Simulation summary

Ti-for-Zr substitution in a monoclinic ZrO2(010) stack with TiN(001) electrodes on both sides, interface 1, 2.0 Å from the electrode's outermost plane, site bonded to 1 N and 6 O, 9.2×10¹³ /cm²
functional: DFT-PBEsol
remark: one site in one model; not checked against measurements
formation energy at the electrode's Fermi level (against hcp Ti and hcp Zr): 1.29 eV

the reactant complex of the gas-phase reaction MoOCl4 + HOSiH2OSiH2OH → MoO(OSiH2OSiH2OH)Cl3 + HCl, singlet; path: proton relay through the neighboring OH; second reactant: a molecular model of a pair of neighbouring silanols; surface modeled: silica
functional: r2SCAN-D4//ωB97X-D3(BJ)
remark: not checked against measurements
enthalpy at 298 K relative to the separated reactants: -62.3 kJ/mol

FE Hf0.5Zr0.5O2(001) (Pca2_1) between (001)-oriented nickel plates with no voltage across them, 8-cation-layer ordered-alloy film, fcc Ni coherently strained to it, single domain, atomically abrupt interfaces, cubic fluorite as the polarization reference, P pointing from layer 1 to the last layer
functional: r2SCAN+rVV10
remark: not checked against measurements
density of states at the Fermi level in cation plane 7: 0.0042 per eV per cation
density of states at the Fermi level in cation plane 8: 0.070 per eV per cation

fcc-Rh(111)/B/fcc-Rh(111) with an interfacial B areal density of 7.1 nm⁻², bottom to top, close-packed rows parallel, leads twinned
functional: r2SCAN + Landauer transport
remark: this method missed its lab check on sharp joins of pure metals; an idealized interface; it has moments that may be an artifact
specific resistance: 0.608 fΩ m²
mean electron reflection probability: 56.9 %
Landauer conductance per area: 0.9358 ×10¹⁵ S/m²

amorphous SiO2 with 4.1 OH per nm², reaction O-[C3H9Si]* + MoCl5 → O-MoCl4* + [C3H9Si]Cl at a full inhibitor layer of (dimethylamino)trimethylsilane (bound by SiMe3(NMe2) + H* → SiC3H9* + C2H7N; 2.8 per nm²), less one molecule per cell,, 1.45 nm² cell, gas at 10 Pa
functional: transition-state theory on optB88-vdW//r2SCAN+rVV10
remark: not checked against measurements; an unconfirmed saddle; one patch of a glass that a learned potential made; the slab has a lower form; with estimated vibrations
log10 of the net rate per site in s⁻¹, ignoring competing reactions (250 °C): -10.3
log10 of the net rate per site in s⁻¹, ignoring competing reactions (400 °C): -8.2
log10 of the net rate per site in s⁻¹, ignoring competing reactions (550 °C): -6.8

the gas-phase dissociative ionization e⁻ + GeHF2 → GeF2⁺ + H + 2 e⁻
functional: ωB97M-V//ωB97X-D3(BJ)
remark: not checked against measurements
thermochemical threshold energy at 0 K: 12.47 eV

orthorhombic Pca2_1 Hf0.5Zr0.5O2 with Al and Ge on 6.25% and 3.12% of the cation sites and compensating V_O on 1.56% of the O sites, stress-free boundary conditions, one quasirandom Zr15Hf14Al2GeO63 simulation cell, whole-cell polarization switching that swaps polar and spacer layers
functional: r2SCAN+rVV10
remark: not checked against measurements
switching barrier: 28.6 meV per formula unit
energy of the reversed state relative to the start, with the dopants left in place: 19.8 meV per formula unit
spontaneous polarization (half the charge switched along c): 36.1 μC/cm²

monoclinic hafnium oxide, Sn substituting for Hf paired with an O vacancy (Sn_{Hf}–V_{O}), O site with 3 Hf ligands, mean bond length 2.08 Å, net spin moment 1 μB when the charge is -1 and 0 μB when it is -2
functional: HISS
remark: such values missed their lab check
vertical photoionization energy (electron release from charge -2): 1.61 eV

pristine Ru(0001), band of the symmetric N-C stretch of CH3 bonded to N (mixed with the rock of CH3 bonded to N; 4 modes per cell) at the reacting site after the step Hf(NMe2)4 → Hf(NMe2)3* + NMe2*, slab model with a cell area of 1.0 nm²
functional: DFT-PBEsol
remark: the product may have lower forms
mean length of the stretching bonds: 1.454 Å

Al(001)/P4mm-KNbO3(001)/Al(001) junction in short circuit, 16 cation planes thick, ending in NbO2 below and KO above, fcc Al strained to fit the film, abrupt single-domain model, polarized toward the top interface, planes counted from the interface that the polarization points away from
functional: r2SCAN+rVV10
remark: not checked against measurements; an electrode reconstructed
density of states at the Fermi level in cation plane 13: 0.87 per eV per cation
density of states at the Fermi level in cation plane 14: 0.012 per eV per cation
density of states at the Fermi level in cation plane 15: 0.80 per eV per cation
density of states at the Fermi level in cation plane 16: 0.027 per eV per cation

surface reaction MoOI4_ads → MoI4_ads + O_ads on single-crystal Mo(321)
functional: RPBE//rev-vdW-DF2
remark: this method puts whole depositions too far uphill
reaction energy (each species adsorbed separately): -0.37 eV

gas-phase reaction Pt(CH3)2(cod) → Pt(CH3)(cod) + CH3, cod: 1,5-cyclooctadiene
functional: optB88-vdW//PBE0-D3(BJ)
remark: not checked against measurements
reaction enthalpy at 298 K: 289.3 kJ/mol

O⁻ formation from gaseous MnOCl by electron-induced ion-pair dissociation, leaving MnCl⁺
functional: PBE0-D3(BJ)//ωB97X-D3(BJ)
remark: not checked against measurements
thermochemical threshold energy at 0 K: 10.44 eV

pristine W(110), reaction [C4H10O3P]* + Mo(PhEt)2 → [C4H10O3P]Mo(PhEt)* + PhEt (Mo(PhEt)2 = bis(ethylbenzene)molybdenum) at a full inhibitor layer of butylphosphonic acid (bound by BuPO3H2 → PC4H10O3* + ½ H2; 5.4 per nm²), less one molecule per cell,, 1.48 nm² periodic slab model
functional: optB88-vdW//r2SCAN+rVV10
remark: not checked against measurements; from a constrained structure, not a true saddle; the reference layer relaxed to a lower form
transition-state energy (relative to the separated reactants): 2.56 eV
activation barrier (from the adsorbed state): 3.40 eV

wet-etch step in which HF(aq) and H3O⁺(aq) together cleave the Si-O bond of Si(OH)3-OB(OH)2 (model cluster for borosilicate glass), with 3 extra water molecules treated explicitly, 1 mol L⁻¹ preassembled etchant, via an associative pathway
functional: ωB97M-V/SMD//B3LYP-D4
remark: this method missed its lab check; the change with temperature is unreliable
Gibbs energy barrier at 80 °C (largest rise from the reactants or any minimum reached first): 67.6 kJ/mol
log10 of the Eyring rate per bond in s⁻¹ (80 °C, 1 mol/L of preassociated etchant): 2.9

low-density a-InGaZnO4 (ρ = 5.53 g/cm³), O atom (neighbours Ga at 1.84 Å (which has 4 O), Zn at 1.92 Å (4 O), In at 2.07 Å (5 O)), defect-free, melt-quenched sample 8
functional: HSE06 ΔSCF on r2SCAN geometries
remark: not checked against measurements; a learned potential made the glass
core-level O 1s binding-energy shift (relative to its element's mean in the defect-free film): 0.51 eV